Relaxed structures from a DFT study of Mo on Zn's site in Zn4SeS3 (P-43m)

They can include metastable forms and reference structures, such as a clean host or a free molecule. Learned potentials proposed many of the starting structures, and made any amorphous part.

A periodic cell (MoS18Se6Zn23, charge -1, atomic moments summing to 2.6 μB), relaxed in r2SCAN:
48
Lattice="-5.4591 -5.4591 5.4591 -5.4591 5.4591 5.4591 -5.4591 0 -10.9182" pbc="T T T"
Zn -6.937 1.37 -6.882
Zn -9.515 -1.445 -6.78
Se -5.366 0.055 -5.555
S -8.229 2.7 -5.488
S -8.124 -2.748 -5.398
Se -10.884 -5.397 -5.338
Zn -6.745 -1.334 -4.101
Zn -12.313 4.055 -4.059
Zn -9.529 1.405 -4.03
Mo -9.355 -3.876 -3.626
S -8.105 0.049 -2.781
S -11.216 -2.593 -2.747
S -2.7 -0.036 -2.689
S -10.952 2.702 -2.706
S -5.42 2.682 -2.726
Zn -7.266 -3.714 -1.755
Zn -9.121 -1.843 -1.786
Zn -4.047 -1.422 -1.376
Zn -6.84 1.413 -1.38
Zn -9.473 3.986 -1.43
Zn -12.279 1.305 -1.341
Se -10.758 -0.125 -0.148
Se -5.459 -0.018 0.03
S -8.17 2.714 0.026
S -8.126 -2.687 0.22
Zn -12.146 -1.514 1.228
Zn -9.553 1.332 1.348
Zn -6.809 4.12 1.346
Zn -4.079 1.404 1.429
Zn -9.454 -4.082 1.453
Zn -6.824 -1.354 1.539
S -13.485 -0.266 2.651
S -2.775 -0.055 2.744
S -10.852 2.761 2.681
S -5.469 2.758 2.734
S -5.459 -2.742 2.821
S -8.207 0.04 2.784
Zn -6.868 -4.086 4.136
Zn -9.615 -1.337 4.084
Zn -6.872 1.445 4.068
Zn -4.118 4.104 4.111
Se -11.047 0.128 5.347
S -8.274 -2.72 5.436
Se -5.48 0.011 5.472
S -8.205 2.72 5.504
Zn -7.051 -1.29 6.788
Zn -9.636 1.387 6.829
S -8.287 0.061 8.213

A periodic cell (MoS18Se6Zn23, charge -1, atomic moments summing to 0.9 μB), relaxed in r2SCAN:
48
Lattice="-5.4591 -5.4591 5.4591 -5.4591 5.4591 5.4591 -5.4591 0 -10.9182" pbc="T T T"
Zn -6.847 -1.384 -9.519
Zn -9.511 -1.462 -6.793
Zn -6.946 1.347 -6.833
Se -5.352 0.08 -5.526
S -8.237 2.711 -5.474
Se -10.884 -5.385 -5.37
S -8.114 -2.714 -5.358
Se -10.928 -0.004 -5.443
Zn -6.729 -1.308 -4.107
Zn -9.534 1.399 -4.018
Mo -9.373 -3.946 -3.732
S -8.108 0.058 -2.775
S -11.138 -2.687 -2.723
S -2.717 -0.023 -2.7
S -10.966 2.703 -2.7
S -5.452 2.724 -2.72
Zn -9.062 -1.92 -1.894
Zn -7.29 -3.674 -1.818
Zn -4.039 -1.419 -1.366
Zn -6.843 1.414 -1.377
Zn -9.521 3.958 -1.378
Zn -12.3 1.313 -1.335
Se -10.786 -0.109 -0.135
Se -5.452 -0.01 0.031
S -8.172 2.709 0.035
S -8.133 -2.667 0.199
Zn -12.192 -1.459 1.248
Zn -6.815 4.132 1.345
Zn -9.56 1.331 1.357
Zn -4.078 1.409 1.43
Zn -9.459 -4.028 1.459
Zn -6.826 -1.354 1.525
S -13.567 -0.223 2.714
S -10.836 2.776 2.683
S -5.48 2.756 2.736
S -5.448 -2.75 2.804
S -8.203 0.035 2.788
S -2.773 -0.049 2.752
Zn -6.879 -4.083 4.098
Zn -9.615 -1.326 4.1
Zn -6.871 1.432 4.08
Zn -4.115 4.092 4.091
S -8.261 -2.726 5.436
Se -11.047 0.136 5.352
S -8.193 2.723 5.512
Zn -6.987 -1.352 6.804
Zn -9.611 1.365 6.831
S -8.25 0.021 8.205

A periodic cell (MoS18Se6Zn23, charge -1, atomic moments summing to 3.9 μB), relaxed in r2SCAN with forces of up to 0.21 eV/Å left:
48
Lattice="-5.4591 -5.4591 5.4591 -5.4591 5.4591 5.4591 -5.4591 0 -10.9182" pbc="T T T"
Zn -6.909 1.378 -6.828
S -8.077 -2.626 -5.652
Se -5.445 -0.001 -5.46
S -8.224 2.721 -5.453
Se -10.878 -5.402 -5.418
Zn -6.881 -1.425 -4.075
Zn -9.52 1.391 -4.065
Zn -12.281 4.09 -4.094
Mo -9.268 -3.817 -3.787
S -10.905 2.721 -2.765
S -8.182 0.005 -2.734
S -2.71 -0.021 -2.73
S -5.425 2.678 -2.728
S -11.133 -2.617 -2.63
Zn -6.917 -4.04 -1.465
Zn -9.519 -1.446 -1.454
Zn -12.285 1.378 -1.455
Zn -4.047 -1.41 -1.407
Zn -6.864 1.396 -1.397
Zn -9.533 3.997 -1.365
S -8.191 -2.728 0.007
Se -10.908 -0.009 -0.008
Se -5.462 -0.018 -0.004
S -8.181 2.689 0.041
Zn -9.49 -4.086 1.395
Zn -12.272 -1.468 1.372
Zn -6.875 -1.406 1.404
Zn -9.527 1.37 1.414
Zn -4.069 1.415 1.382
Zn -6.839 4.06 1.385
S -5.483 -2.726 2.723
S -8.19 -0.011 2.747
S -2.734 0.02 2.679
S -10.901 2.733 2.72
S -5.459 2.732 2.73
S -13.525 -0.221 2.837
Zn -4.062 -1.369 3.995
Zn -6.839 -4.09 4.085
Zn -9.546 -1.401 4.061
Zn -6.855 1.404 4.062
Zn -4.098 4.092 4.093
S -8.21 -2.73 5.433
Se -10.929 0.022 5.443
Se -5.468 -0.016 5.45
S -8.184 2.732 5.46
Zn -6.944 -1.362 6.846
Zn -9.546 1.417 6.848
S -8.246 0.027 8.182

A periodic cell (MoS18Se6Zn23, charge -2, atomic moments summing to 3.2 μB), relaxed in r2SCAN:
48
Lattice="-5.4591 -5.4591 5.4591 -5.4591 5.4591 5.4591 -5.4591 0 -10.9182" pbc="T T T"
Zn -6.812 -1.351 -9.521
Zn -6.887 1.33 -6.778
S -8.09 -2.696 -5.674
S -8.222 2.733 -5.473
Se -10.841 -5.374 -5.379
Se -5.509 -0.077 -5.382
Se -10.906 -0.016 -5.439
Zn -9.512 1.442 -4.052
Zn -4.066 1.338 -4.05
Zn -7.071 -1.632 -3.87
Mo -9.265 -3.79 -3.78
S -11.187 -2.691 -2.672
S -2.689 -0.006 -2.701
S -8.156 0.123 -2.721
S -10.925 2.725 -2.742
Zn -7.304 -3.676 -1.839
Zn -9.199 -1.793 -1.782
Zn -4.003 -1.396 -1.369
Zn -15.001 -1.347 -1.373
Zn -12.234 1.305 -1.415
Zn -6.836 1.47 -1.381
Zn -9.552 4.014 -1.331
Se -10.804 -0.115 -0.099
Se -5.461 -0.006 0.009
S -8.168 2.71 0.065
S -8.176 -2.725 0.167
Zn -12.235 -1.43 1.329
Zn -9.541 1.325 1.358
Zn -4.062 1.42 1.395
Zn -6.802 4.116 1.359
Zn -6.859 -1.381 1.471
S -10.864 -2.744 2.736
S -5.46 -2.73 2.749
S -2.743 0.016 2.701
S -10.779 2.73 2.74
S -5.455 2.745 2.736
S -13.583 -0.266 2.776
S -8.18 0.019 2.778
Zn -4.051 -1.385 4.02
Zn -6.83 -4.073 4.107
Zn -9.585 -1.334 4.102
Zn -6.842 1.416 4.087
S -8.227 -2.719 5.426
Se -11.026 0.111 5.362
S -8.163 2.733 5.506
Zn -6.952 -1.373 6.846
Zn -9.597 1.375 6.81
S -8.243 0.035 8.169

A periodic cell (MoS36Se12Zn47, charge +2, atomic moments summing to 1.7 μB), relaxed in r2SCAN:
96
Lattice="5.4591 10.9182 5.4591 5.4591 5.4591 -10.9182 -5.4591 10.9182 -5.4591" pbc="T T T"
Zn 4.089 23.241 -12.286
Zn 1.332 14.898 -12.246
Se 0.003 10.91 -10.912
S 2.743 13.643 -10.912
Se 0.001 16.375 -10.894
S 2.739 19.107 -10.896
Zn 3.994 9.572 -9.579
Zn 1.402 12.303 -9.519
Zn -1.418 14.955 -9.525
Zn 4.061 14.99 -9.504
Zn 1.407 17.776 -9.492
Zn 4.075 20.445 -9.489
S 5.472 8.176 -8.189
S 2.733 10.915 -8.175
S 5.463 13.65 -8.194
S 0.006 13.652 -8.192
S 2.725 16.372 -8.18
S -0.006 19.095 -8.189
S 5.462 19.093 -8.184
S 2.721 21.833 -8.186
S 5.456 24.546 -8.191
Zn 1.394 9.496 -6.877
Zn -1.329 12.248 -6.934
Zn 4.074 12.327 -6.859
Zn 6.844 14.98 -6.858
Zn 4.053 17.774 -6.854
Zn 1.392 20.424 -6.867
Zn 6.841 20.434 -6.871
Zn 3.986 6.789 -6.789
Zn 6.928 9.571 -6.795
Zn 1.409 14.976 -6.848
Zn 4.048 23.206 -6.849
Se 0.007 5.452 -5.455
S 2.728 8.192 -5.453
Se 0.023 10.916 -5.458
Se 5.46 10.919 -5.458
S 2.73 13.636 -5.465
S 8.2 13.664 -5.46
Se 0.002 16.379 -5.458
Se 5.442 16.367 -5.461
S 2.717 19.097 -5.461
S 8.174 19.097 -5.456
Se -5.438 10.933 -5.44
S -2.728 13.636 -5.448
Zn 1.4 6.845 -4.057
Zn -1.328 9.439 -4.127
Zn 4.07 9.517 -4.05
Zn 1.426 12.317 -4.054
Zn 6.87 12.319 -4.054
Zn 4.051 14.964 -4.067
Zn 6.822 17.764 -4.065
Zn 4.057 20.415 -4.082
Mo -4.036 12.344 -4.039
Zn 9.47 14.931 -4.001
Zn -1.335 15.031 -3.99
Zn 1.407 17.779 -4.048
S 2.743 5.456 -2.726
S 0.007 8.184 -2.716
S -2.745 10.921 -2.745
S 2.738 10.914 -2.734
S 0.022 13.647 -2.72
S 5.459 13.637 -2.743
S -2.714 16.395 -2.715
S 2.732 16.373 -2.738
S 8.171 16.375 -2.733
S -0.004 19.12 -2.719
S 5.448 19.099 -2.731
S 2.726 21.835 -2.748
Zn 1.342 4.111 -1.465
Zn 1.458 20.387 -1.451
Zn -1.415 6.85 -1.416
Zn 4.06 6.868 -1.386
Zn 1.416 9.53 -1.398
Zn 4.065 12.316 -1.407
Zn 1.43 14.985 -1.385
Zn 6.836 14.956 -1.403
Zn 4.069 17.746 -1.411
Zn -1.341 12.375 -1.341
Se 0.004 5.471 0.002
S 2.725 8.19 0.005
Se 0.007 10.91 0.006
Se 5.457 10.909 -0.017
S 2.734 13.633 0.003
S 8.187 13.641 -0.012
Se 0.008 16.359 0.008
S 2.727 19.088 -0.004
Zn 1.408 6.869 1.408
Zn 4.061 9.521 1.384
Zn 1.411 12.317 1.411
Zn 6.854 12.305 1.362
Zn 4.049 14.974 1.382
Zn 1.403 17.752 1.403
S 2.742 10.907 2.742
S 5.463 13.637 2.715
S 2.73 16.364 2.729
Zn 4.007 12.375 4.007

A periodic cell (MoS36Se12Zn47, atomic moments summing to 3.2 μB), relaxed in r2SCAN with forces of up to 0.11 eV/Å left:
96
Lattice="5.4591 10.9182 5.4591 5.4591 5.4591 -10.9182 -5.4591 10.9182 -5.4591" pbc="T T T"
Mo 1.483 18.064 -14.883
S -0.003 13.677 -13.654
S 2.72 21.802 -13.655
Zn 1.406 14.995 -12.318
Zn 4.042 23.232 -12.334
Se 5.463 10.858 -10.911
S 2.744 13.641 -10.942
Se 0.002 16.379 -10.91
S 2.736 19.112 -10.895
Zn 1.418 12.312 -9.558
Zn 4.01 9.5 -9.509
Zn -1.408 14.97 -9.535
Zn 4.063 14.966 -9.532
Zn 1.407 17.777 -9.504
Zn 6.864 17.779 -9.511
Zn 4.063 20.458 -9.513
Zn 6.857 23.262 -9.517
S 2.712 10.922 -8.19
S 5.45 13.622 -8.2
S 0.049 13.663 -8.245
S 2.738 16.367 -8.198
S 8.173 16.363 -8.202
S 5.454 19.108 -8.197
S 2.728 21.848 -8.184
S 8.177 21.835 -8.198
S 5.279 8.207 -8.01
Zn -1.291 12.261 -6.979
Zn 1.383 9.51 -6.866
Zn 4.057 12.301 -6.854
Zn 1.405 14.986 -6.859
Zn 6.845 14.963 -6.875
Zn 4.057 17.773 -6.874
Zn 9.496 17.761 -6.879
Zn 1.392 20.437 -6.869
Zn 6.846 20.433 -6.873
Zn 4.059 23.257 -6.871
Zn 6.851 9.496 -6.836
Zn 3.931 6.805 -6.748
S -2.556 13.658 -5.629
S -2.739 8.216 -5.458
Se 0.008 10.916 -5.452
S 2.726 13.645 -5.463
S 8.183 13.651 -5.465
Se 0.015 16.386 -5.454
Se 5.451 16.369 -5.471
S 2.729 19.104 -5.477
S 8.167 19.097 -5.47
Se 5.455 21.842 -5.476
S 2.671 8.205 -5.404
Se 5.462 10.927 -5.442
Zn -1.402 9.532 -4.05
Zn 6.861 12.33 -4.051
Zn -1.378 14.955 -4.065
Zn 4.048 14.978 -4.066
Zn 9.526 15.008 -4.089
Zn 1.407 17.789 -4.054
Zn 6.842 17.763 -4.062
Zn 4.051 20.431 -4.085
Zn 1.359 6.853 -4.036
Zn 4.058 9.529 -4.05
Zn 1.413 12.319 -4.049
S 2.727 5.46 -2.744
S -0.025 8.182 -2.711
S 5.453 8.186 -2.73
S -2.696 10.949 -2.696
S 2.721 10.911 -2.716
S 5.439 13.646 -2.728
S 0.023 13.655 -2.72
S 2.734 16.39 -2.729
S 8.166 16.363 -2.729
S -0.008 19.108 -2.733
S 5.449 19.11 -2.743
S 2.73 21.821 -2.748
Zn 1.409 4.039 -1.443
Zn -1.399 6.821 -1.397
Zn 4.062 6.842 -1.4
Zn 1.388 9.507 -1.394
Zn -1.372 12.34 -1.371
Zn 4.048 12.313 -1.394
Zn 1.407 15.001 -1.393
Zn 6.832 14.971 -1.406
Zn 4.047 17.798 -1.396
Zn 1.368 20.467 -1.391
Se -0.002 0.059 -0.001
S 2.718 8.164 -0.006
Se 0.013 10.918 0.014
Se 5.45 10.91 -0.002
S 2.72 13.649 -0.002
S 8.172 13.65 -0.008
Se -0.001 16.396 0
Se 5.441 16.383 0
Zn 1.393 6.826 1.395
Zn 4.042 9.504 1.389
Zn 6.857 12.306 1.393
Zn 4.044 14.974 1.389
S 5.446 13.639 2.713

A periodic cell (MoS36Se12Zn47, charge -2, atomic moments summing to 3.2 μB), relaxed in r2SCAN:
96
Lattice="5.4591 10.9182 5.4591 5.4591 5.4591 -10.9182 -5.4591 10.9182 -5.4591" pbc="T T T"
Se 0.042 16.423 -16.322
Mo 1.553 17.928 -14.634
Zn 3.573 18.126 -12.764
Zn 1.775 19.933 -12.778
Zn 4.063 12.292 -12.312
Zn 1.397 14.891 -12.3
S 2.747 13.6 -10.888
Se 0.02 16.373 -10.938
Se 5.448 21.822 -10.926
S 2.74 19.12 -10.729
Zn 3.946 9.549 -9.568
Zn 4.129 15.019 -9.591
Zn 1.4 12.315 -9.512
Zn -1.379 14.991 -9.537
Zn 1.402 17.763 -9.478
Zn 4.063 20.452 -9.456
S 5.151 8.253 -8.154
S 2.687 10.938 -8.18
S 5.445 13.64 -8.211
S 0.009 13.651 -8.221
S 2.747 16.337 -8.195
S 5.481 19.086 -8.19
S 2.7 21.859 -8.175
S 5.43 24.532 -8.199
Zn 1.391 9.508 -6.868
Zn -1.389 12.313 -6.895
Zn 1.42 14.949 -6.875
Zn 6.853 14.949 -6.886
Zn 4.056 17.761 -6.891
Zn 1.383 20.422 -6.884
Zn 6.844 20.424 -6.879
Zn 4.03 23.232 -6.865
Zn 3.991 6.822 -6.83
Zn 4.117 12.246 -6.832
Se 5.568 10.798 -5.591
S -2.672 13.683 -5.575
Se -0.02 10.892 -5.474
S 2.741 13.609 -5.483
S 8.179 13.639 -5.468
Se 0.021 16.39 -5.51
Se 5.446 16.352 -5.477
S 2.732 19.101 -5.484
S 8.15 19.078 -5.505
Se 5.455 21.838 -5.471
S 2.684 8.182 -5.439
Zn 1.401 6.823 -4.07
Zn -1.348 9.379 -4.113
Zn 4.106 9.555 -4.141
Zn 1.408 12.28 -4.075
Zn 6.796 12.251 -4.137
Zn 4.042 14.946 -4.079
Zn -1.401 14.968 -4.109
Zn 9.53 14.983 -4.1
Zn 6.858 17.739 -4.076
Zn 1.389 17.774 -4.085
Zn 4.057 20.425 -4.083
S 2.736 5.451 -2.757
S 2.736 10.885 -2.752
S 5.442 13.611 -2.755
S 0.055 13.667 -2.796
S -2.687 16.426 -2.782
S 2.724 16.366 -2.76
S 5.462 19.09 -2.755
S 0.037 8.116 -2.721
S 5.426 8.187 -2.736
S -2.649 10.601 -2.718
S 8.159 16.33 -2.737
S 0.01 19.115 -2.741
S 2.73 21.816 -2.747
Zn 1.403 4.046 -1.427
Zn 4.035 6.865 -1.415
Zn 1.338 9.559 -1.379
Zn 4.029 12.303 -1.421
Zn 6.832 14.934 -1.427
Zn 1.387 14.96 -1.421
Zn 4.062 17.748 -1.44
Zn -1.405 17.782 -1.417
Zn 1.37 20.471 -1.374
Se -0.111 11.019 -0.141
S 2.719 19.055 -0.057
Se -0.002 5.427 -0.002
S 2.705 8.196 -0.02
Se 5.449 10.913 -0.011
S 2.716 13.636 -0.007
S 8.178 13.647 0.005
Se 5.45 16.352 -0.021
Zn 1.334 12.247 1.326
Zn 1.396 6.855 1.397
Zn 4.041 9.502 1.387
Zn 6.854 12.304 1.401
Zn 4.043 14.957 1.387
Zn 1.39 17.764 1.383
S 2.709 10.907 2.706
S 5.441 13.632 2.719
S 2.724 16.367 2.719
Zn 4.069 12.264 4.066

A periodic cell (MoS36Se12Zn47, charge -1, atomic moments summing to 3.9 μB), relaxed in r2SCAN:
96
Lattice="5.4591 10.9182 5.4591 5.4591 5.4591 -10.9182 -5.4591 10.9182 -5.4591" pbc="T T T"
Mo 1.637 18.016 -14.722
Zn 1.4 14.909 -12.293
S 2.746 13.601 -10.894
Se 0 16.37 -10.941
S 2.72 19.102 -10.909
Zn 3.994 9.549 -9.523
Zn 1.395 12.31 -9.52
Zn -1.397 14.98 -9.539
Zn 4.065 14.977 -9.539
Zn 1.392 17.762 -9.528
Zn 4.046 20.431 -9.532
S 2.69 10.944 -8.17
S 5.457 13.645 -8.198
S 0.02 13.661 -8.23
S 2.727 16.37 -8.2
S 5.454 19.103 -8.206
S 2.717 21.833 -8.197
S 5.443 24.55 -8.195
S 5.258 8.286 -8.092
Zn 1.382 9.52 -6.858
Zn 6.854 9.468 -6.911
Zn -1.371 12.31 -6.913
Zn 4.067 12.309 -6.856
Zn 1.386 14.98 -6.867
Zn 6.857 14.975 -6.873
Zn 4.053 17.771 -6.88
Zn 1.387 20.43 -6.873
Zn 6.847 20.428 -6.875
Zn 4.042 23.231 -6.875
Zn 4.001 6.851 -6.829
S -2.631 13.738 -5.642
Se -0.018 10.911 -5.46
Se 5.473 10.919 -5.462
S 2.721 13.644 -5.47
S 8.193 13.66 -5.463
Se 0.006 16.383 -5.452
Se 5.453 16.378 -5.467
S 2.727 19.101 -5.476
S 8.172 19.105 -5.478
Se 5.452 21.836 -5.471
S 2.686 8.2 -5.436
Se -5.396 10.975 -5.396
Zn 1.4 6.845 -4.061
Zn -1.369 9.449 -4.064
Zn 4.056 9.522 -4.079
Zn 1.395 12.304 -4.07
Zn 6.86 12.325 -4.074
Zn -1.437 14.941 -4.07
Zn 4.049 14.97 -4.076
Zn 9.555 15.017 -4.092
Zn 1.395 17.786 -4.058
Zn 6.867 17.774 -4.06
Zn 4.048 20.431 -4.078
S 2.751 5.48 -2.767
S 0.026 8.142 -2.715
S 5.453 8.185 -2.742
S 2.722 10.909 -2.736
S 0.012 13.643 -2.744
S 5.445 13.642 -2.737
S 2.726 16.372 -2.744
S 8.174 16.361 -2.731
S 0.001 19.121 -2.728
S 5.452 19.104 -2.743
S 2.729 21.821 -2.745
S -2.632 10.715 -2.638
Zn 1.404 4.082 -1.458
Zn -1.462 12.328 -1.466
Zn -1.389 6.834 -1.391
Zn 4.066 6.852 -1.398
Zn 1.383 9.517 -1.398
Zn 4.043 12.311 -1.412
Zn 1.388 14.973 -1.417
Zn 6.843 14.969 -1.414
Zn -1.415 17.785 -1.42
Zn 4.049 17.77 -1.418
Zn 1.37 20.477 -1.363
Se 0.004 5.433 0.002
S 2.727 8.186 -0.006
Se -0.008 10.934 -0.012
Se 5.455 10.919 -0.009
S 2.716 13.643 -0.011
S 8.178 13.645 -0.008
Se -0.01 16.376 -0.012
Se 5.45 16.372 -0.008
S 2.726 19.089 -0.019
Zn 1.396 6.847 1.391
Zn 4.05 9.517 1.396
Zn 1.403 12.296 1.398
Zn 6.86 12.316 1.407
Zn 4.045 14.967 1.386
Zn 1.397 17.776 1.396
S 2.725 5.466 2.721
S 2.74 10.919 2.738
S 5.445 13.647 2.714
S 2.726 16.372 2.724
Zn 4.104 12.285 4.102

A periodic cell (MoS36Se12Zn47, charge +1, atomic moments summing to 2.5 μB), relaxed in r2SCAN:
96
Lattice="5.4591 10.9182 5.4591 5.4591 5.4591 -10.9182 -5.4591 10.9182 -5.4591" pbc="T T T"
Se 0.037 16.415 -16.334
Mo 1.399 17.971 -14.95
S 2.733 21.808 -13.642
Zn 4.061 12.278 -12.315
Zn 1.373 14.962 -12.312
Zn 4.073 23.224 -12.302
Se 5.465 10.872 -10.903
S 2.742 13.647 -10.947
Se -0.003 16.368 -10.902
Se 5.459 16.374 -10.914
S 2.735 19.104 -10.906
Se 5.469 21.832 -10.905
Zn 1.413 12.316 -9.553
Zn 3.988 9.531 -9.52
Zn 6.861 12.3 -9.511
Zn -1.414 14.96 -9.524
Zn 4.055 14.969 -9.528
Zn 1.404 17.773 -9.504
Zn 6.868 17.772 -9.506
Zn 4.069 20.443 -9.504
Zn 6.866 23.229 -9.504
S 2.712 10.93 -8.177
S 5.461 13.64 -8.197
S 0.037 13.655 -8.226
S 2.735 16.37 -8.192
S 8.198 16.364 -8.175
S 5.456 19.093 -8.188
S 2.726 21.833 -8.184
S 8.187 21.817 -8.185
S 5.455 24.56 -8.187
S 5.317 8.188 -8.052
Zn -1.297 12.253 -6.959
Zn 1.385 9.504 -6.863
Zn 4.061 12.324 -6.854
Zn 1.408 14.98 -6.86
Zn 6.85 14.967 -6.858
Zn 4.058 17.763 -6.856
Zn 9.495 17.79 -6.874
Zn 1.392 20.426 -6.865
Zn 6.843 20.426 -6.868
Zn 4.052 23.221 -6.853
Zn 6.863 9.537 -6.803
Zn 3.934 6.799 -6.741
S -2.604 13.624 -5.566
S 2.723 13.644 -5.458
S 8.209 13.663 -5.455
Se 0.014 16.391 -5.46
Se 5.452 16.363 -5.457
S 2.724 19.094 -5.464
S 8.171 19.09 -5.458
Se 5.458 21.827 -5.461
S 2.722 24.551 -5.456
S 2.678 8.202 -5.403
Se 0.013 10.91 -5.45
Se 5.452 10.934 -5.438
Zn -1.392 9.499 -4.084
Zn 4.047 14.97 -4.061
Zn 6.833 17.761 -4.055
Zn 4.059 20.414 -4.079
Zn 1.359 6.852 -4.03
Zn 4.058 9.524 -4.037
Zn 1.415 12.313 -4.049
Zn 6.873 12.329 -4.047
Zn -1.345 14.992 -4.049
Zn 9.503 14.977 -4.018
Zn 1.407 17.785 -4.04
S -2.759 10.955 -2.771
S 2.726 5.454 -2.731
S -0.031 8.188 -2.709
S 5.453 8.178 -2.727
S 2.725 10.913 -2.712
S 0.016 13.646 -2.719
S 5.448 13.637 -2.729
S 2.733 16.379 -2.724
S 8.157 16.363 -2.713
S 0 19.122 -2.705
S 5.45 19.096 -2.727
S 2.738 21.819 -2.746
Zn 1.393 4.052 -1.439
Zn 4.052 6.855 -1.396
Zn 1.389 9.509 -1.397
Zn -1.373 12.337 -1.375
Zn 4.062 12.305 -1.388
Zn 6.832 14.95 -1.387
Zn 1.417 14.987 -1.385
Zn 4.063 17.765 -1.389
Zn 1.433 20.432 -1.404
S 2.718 8.178 0.007
Se 5.46 10.903 0.002
S 2.726 13.635 0.005
Se 5.452 16.367 0.011
S 2.724 19.1 0.006
Zn 4.055 9.507 1.394
Zn 6.856 12.296 1.395
Zn 4.045 14.964 1.392
S 5.455 13.63 2.725

A periodic cell (MoS18Se6Zn23, charge +1, atomic moments summing to 2.5 μB), relaxed in r2SCAN:
48
Lattice="-5.4591 -5.4591 5.4591 -5.4591 5.4591 5.4591 -5.4591 0 -10.9182" pbc="T T T"
Zn -6.866 -1.405 -9.504
Zn -6.86 1.379 -6.858
S -8.213 -2.606 -5.586
Se -5.454 0.007 -5.451
S -8.18 2.718 -5.469
Se -10.874 -5.417 -5.43
Zn -9.518 1.395 -4.061
Mo -9.326 -4.055 -4.036
Zn -6.862 -1.355 -4.046
S -10.884 -2.752 -2.775
S -5.497 -2.737 -2.733
S -8.203 0.006 -2.718
S -2.719 -0.009 -2.711
S -10.925 2.724 -2.734
S -5.45 2.717 -2.713
Zn -14.954 -1.414 -1.415
Zn -9.515 -1.37 -1.375
Zn -4.075 -1.399 -1.396
Zn -12.32 1.389 -1.442
Zn -6.856 1.392 -1.388
Zn -6.843 -4.045 -1.34
Zn -9.57 3.945 -1.288
S -8.209 -2.721 0.008
Se -10.956 0.002 0.011
Se -5.458 -0.002 0.001
S -8.18 2.677 0.054
Zn -9.506 -4.065 1.421
Zn -12.296 -1.457 1.405
Zn -6.867 -1.387 1.394
Zn -9.535 1.379 1.431
Zn -4.07 1.441 1.367
Zn -6.862 4.053 1.416
S -5.462 -2.727 2.703
S -8.2 -0.007 2.734
S -2.718 0.052 2.677
S -5.454 2.745 2.749
S -13.648 -0.133 2.863
Zn -4.128 -1.292 3.946
Zn -6.864 -4.027 4.039
Zn -6.878 1.413 4.045
Zn -9.519 -1.393 4.055
S -8.178 -2.715 5.443
Se -5.464 0.031 5.445
Se -10.92 -0.019 5.469
S -8.179 2.749 5.455
Zn -6.859 -1.376 6.812
Zn -9.514 1.407 6.842
S -8.188 -0.007 8.173

A periodic cell (MoS18Se6Zn23, charge +3, net moment 1 μB), relaxed in HSE06:
48
Lattice="-5.4591 -5.4591 5.4591 -5.4591 5.4591 5.4591 -5.4591 0 -10.9182" pbc="T T T"
Zn -6.972 1.285 -6.766
Se -10.911 0.017 -5.453
Se -5.452 0.01 -5.454
S -8.198 2.739 -5.467
S -8.245 -2.745 -5.392
Zn -9.516 1.394 -4.054
Mo -9.484 -4.063 -4.045
Zn -6.774 -1.321 -3.942
S -10.825 -2.754 -2.795
S -8.182 0.029 -2.725
S -2.716 -0.012 -2.707
S -10.926 2.744 -2.739
S -5.457 2.726 -2.722
Zn -12.226 1.282 -1.513
Zn -4.056 -1.382 -1.377
Zn -6.837 1.41 -1.376
Zn -6.743 -3.936 -1.3
Zn -9.397 -1.335 -1.323
Zn -9.593 3.968 -1.304
S -8.191 -2.746 0.028
Se -10.898 0.008 -0.004
Se -5.469 -0.01 0.002
S -8.17 2.739 0
Se -16.31 0.02 0.066
Zn -12.208 -1.494 1.313
Zn -9.508 -4.066 1.442
Zn -6.859 -1.382 1.405
Zn -9.466 1.4 1.407
Zn -4.125 1.408 1.394
Zn -6.86 4.077 1.403
Zn -1.496 -1.459 1.47
S -5.454 -2.762 2.707
S -13.699 0.009 2.674
S -8.175 -0.002 2.734
S -2.76 0.002 2.723
S -10.881 2.728 2.719
S -5.476 2.749 2.744
Zn -6.959 -3.953 3.969
Zn -9.514 -1.386 4.033
Zn -4.18 -1.344 3.979
Zn -6.869 1.403 4.049
Se -10.926 -0.027 5.435
S -8.219 -2.75 5.464
S -8.173 2.74 5.451
Zn -6.945 -1.336 6.735
Zn -9.533 1.4 6.795
S -8.203 -0.001 8.158
Zn -9.458 -1.459 9.432

A periodic cell (MoS18Se6Zn23, charge +2, net moment 2 μB), relaxed in HSE06 with forces of up to 0.17 eV/Å left:
48
Lattice="-5.4591 -5.4591 5.4591 -5.4591 5.4591 5.4591 -5.4591 0 -10.9182" pbc="T T T"
Zn -6.919 1.331 -6.81
Se -10.914 0.011 -5.459
Se -5.454 0.001 -5.455
S -8.191 2.728 -5.465
Se -10.9 -5.442 -5.443
S -8.194 -2.739 -5.449
Zn -9.514 1.39 -4.058
Mo -9.486 -4.043 -4.041
Zn -6.805 -1.351 -3.984
S -10.898 -2.746 -2.745
S -8.184 0.014 -2.726
S -2.718 -0.003 -2.715
S -10.92 2.729 -2.735
S -5.459 2.728 -2.722
Zn -12.266 1.328 -1.467
Zn -4.057 -1.383 -1.385
Zn -6.845 1.405 -1.384
Zn -6.794 -3.99 -1.342
Zn -9.443 -1.358 -1.349
Zn -9.567 3.992 -1.336
S -8.191 -2.74 0.017
Se -10.908 0.001 -0.002
Se -5.463 -0.003 0.003
S -8.175 2.735 0.001
Zn -12.252 -1.466 1.347
Zn -9.511 -4.062 1.427
Zn -6.861 -1.384 1.401
Zn -1.452 -1.444 1.446
Zn -9.489 1.401 1.405
Zn -4.096 1.407 1.396
Zn -6.859 4.074 1.404
S -5.459 -2.746 2.711
S -13.656 0.007 2.719
S -8.181 0.002 2.731
S -2.742 -0.004 2.724
S -10.895 2.728 2.727
S -5.468 2.745 2.74
Zn -6.911 -3.997 4.011
Zn -9.515 -1.385 4.043
Zn -4.14 -1.36 3.997
Zn -6.864 1.404 4.052
Se -10.922 -0.013 5.447
S -8.21 -2.739 5.458
S -8.175 2.74 5.452
Zn -6.917 -1.357 6.775
Zn -9.526 1.404 6.819
S -8.196 -0.004 8.17
Zn -9.475 -1.443 9.467
